[r2SCAN] In1 O19 Ta7 (P-6c2, hexagonal): B_0 = 206 GPa
[r2SCAN] As1 C4 Ti6 (Cmcm, orthorhombic): avg. Bader vol. (Ti) = 9.2 Å3, avg. Bader vol. (C) = 13.3 Å3, avg. Bader vol. (As) = 22.7 Å3
[r2SCAN+rVV10 shifted to the HSE06 gap] Cl8 K1 Np1 Rb2 (P2/m, monoclinic): zero-frequency electronic refractive index = 1.67, ε_∞ = 2.77, index of refraction at 589 nm = 1.71, optical birefringence (λ → ∞) = 0.118, 589 nm birefringence = 0.146, optical absorption edge at 1 μm⁻¹ (direct transitions only) = 2.99 eV
[r2SCAN] Ga1 Pt2 Si2 (P6_3/mmc, hexagonal): reflection dip wavelength λ_dip = 520 nm, reflectance at the dip = 38 %